Simulation summary

In2Al4N5Sb [P3m1], +1% biaxial strain in the (0001) plane
functional: rev-vdW-DF2
unit-cell edge length a: 3.238 angstrom
c: 19.59 angstrom
density: 4.942 g/cc
average nearest-neighbour interatomic distance: 2.035 angstrom
distance from antimony to the closest atom in its first coordination shell: 2.767 angstrom
distance from Sb to its farthest first-shell neighbor: 2.767 angstrom

FNbSe2 [Amm2, #38], at a pressure of 2 GPa
functional: DFT (PBEsol)
unit-cell edge length a: 4.065 angstrom
cell length b: 9.863 angstrom
c: 10.12 angstrom
density: 4.417 g/cc
average nearest-neighbour interatomic distance: 2.232 angstrom
distance from selenium to the closest atom in its first coordination shell: 2.370 angstrom

HfS2Sb2Sr [P4mm, #99]
functional: DFT (r2SCAN)
unit-cell edge length a: 4.070 angstrom
c: 8.833 angstrom
density: 6.511 g/cc
average nearest-neighbour interatomic distance: 2.751 angstrom

PtS4Zr [P2/m, #10], -0.75% (100) biaxial strain
functional: r2SCAN+D3(BJ)
unit-cell edge length a: 5.810 angstrom
cell length b: 3.587 angstrom
c: 5.874 angstrom
density: 5.626 g/cc
average nearest-neighbour interatomic distance: 2.443 angstrom
distance from sulfur to the closest atom in its first coordination shell: 2.413 angstrom

InN2Y [P-3m1, #164]
functional: DFT (r2SCAN)
unit-cell edge length a: 3.398 angstrom
c: 16.40 angstrom
density: 7.042 g/cc
average nearest-neighbour interatomic distance: 2.385 angstrom

S2Se2SnW [P3m1, #156]
functional: rev-vdW-DF2
unit-cell edge length a: 3.549 angstrom
c: 12.08 angstrom
density: 6.607 g/cc
average nearest-neighbour interatomic distance: 2.552 angstrom

CoCrNa2O4 [C2/c, #15]
functional: PBE+U
unit-cell edge length a: 11.21 angstrom
cell length b: 5.941 angstrom
c: 5.139 angstrom
β angle of the conventional unit cell: 107.8 °

C2Cr3Fe3Ni2 [P-4m2, #115], +0.8% [110] uniaxial strain
functional: DFT (PBEsol)
remark: doubtful
unit-cell edge length a: 3.735 angstrom
c: 7.466 angstrom
density: 7.414 g/cc
average nearest-neighbour interatomic distance: 2.011 angstrom
distance from nickel to the closest atom in its first coordination shell: 2.593 angstrom
distance from Ni to its farthest first-shell neighbor: 2.688 angstrom

SnGeSi2O8 [Pmmm]
functional: DFT (PBE)
unit-cell edge length a: 2.886 angstrom
cell length b: 6.297 angstrom
c: 6.374 angstrom
density: 5.383 g/cc
average nearest-neighbour interatomic distance: 1.847 angstrom
distance from silicon to the closest atom in its first coordination shell: 1.759 angstrom

Ni2AgCu3 [Pm], +2.4% biaxial strain in the (001) plane
functional: DFT (PBEsol)
unit-cell edge length a: 4.521 angstrom
cell length b: 2.654 angstrom
c: 6.155 angstrom
density: 9.354 g/cc
average nearest-neighbour interatomic distance: 2.495 angstrom
distance from copper to the closest atom in its first coordination shell: 2.460 angstrom

MoPt [P-6m2, #187], -3% (0001) biaxial strain
functional: DFT (PBEsol)
unit-cell edge length a: 2.696 angstrom
c: 4.585 angstrom
density: 16.75 g/cc
average nearest-neighbour interatomic distance: 2.696 angstrom
distance from platinum to the closest atom in its first coordination shell: 2.696 angstrom
distance from Pt to its farthest first-shell neighbor: 2.771 angstrom
measured: unstrained MoPt (phase not stated): density = 15.7 g/cm³ (approximate)

BaSrTi2O6 [Cm]
functional: DFT (r2SCAN)
unit-cell edge length a: 5.612 angstrom
cell length b: 5.604 angstrom
c: 7.926 angstrom
density: 5.552 g/cc
average nearest-neighbour interatomic distance: 2.069 angstrom
β angle of the conventional unit cell: 90.11 °

Mg2PdPt [Fm-3m, #225], -1% [111] uniaxial strain
functional: DFT (r2SCAN)
unit-cell edge length a: 6.273 angstrom
density: 9.420 g/cc
average nearest-neighbour interatomic distance: 2.694 angstrom
distance from platinum to the closest atom in its first coordination shell: 2.695 angstrom
distance from Pt to its farthest first-shell neighbor: 2.724 angstrom
mean lateral strain ε_lat: 0.238 %

S2Se2SnTi [P3m1, #156], +1% (0001) biaxial strain
functional: rVV10
unit-cell edge length a: 3.724 angstrom
c: 11.81 angstrom
density: 4.551 g/cc
average nearest-neighbour interatomic distance: 2.597 angstrom
distance from titanium to the closest atom in its first coordination shell: 2.480 angstrom
distance from Ti to its farthest first-shell neighbor: 2.651 angstrom

Al2GdNi9 [R-3m, #166]
functional: PBE+U
unit-cell edge length a: 4.813 angstrom
c: 23.03 angstrom

3R-InSe
functional: PBE+D3(BJ)
unit-cell edge length a: 4.038 angstrom
c: 24.91 angstrom
density: 5.488 g/cc
average nearest-neighbour interatomic distance: 2.662 angstrom
measured: a = 4.002, c = 24.961 Å (γ, single crystal), density = 5.53 g/cm³ (rhombohedral)